Computed values

| formula | space group | method | Δn at 589 nm (for hν < direct E_g) | n at 589 nm (for ħω < direct E_g) |
|---|---|---|---|---|
| O6SnSrTi2 | R3m, No. 160 | r²SCAN with independent particles and HSE06's gap, at 589 nm | 0.173 | 2.51 |
| F9Hg6TaTe4 | R3, No. 146 | r²SCAN with independent particles and HSE06's gap, at 589 nm | 0.011 | 2.10 |
| NaO6ReSr2 | I4/m, No. 87 | r²SCAN with independent particles and HSE06's gap, at 589 nm | 0.013 | 2.23 |
| K3NbSe4 | Pnma, No. 62 | r²SCAN+rVV10 with independent particles and HSE06's gap, at 589 nm | 0.070 | 2.43 |